Crystal	Space group	System	Theory	Lowest Γ-point phonon frequency excluding acoustic modes (imaginary reported as negative) [cm-1]
europium hexaboride	Pm-3m, no. 221	-	PBEsol	140.5
Ga5 In1 P6	Cm, no. 8	-	PET-MAD-S 1.6 (machine-learned potential)	65.35
Al1 Sn1	P-6m2, no. 187	-1.5% [0001] uniaxial strain	LDA	132.5
In6AlP5As2	R3m	-	GFN1-xTB (tight binding)	21.99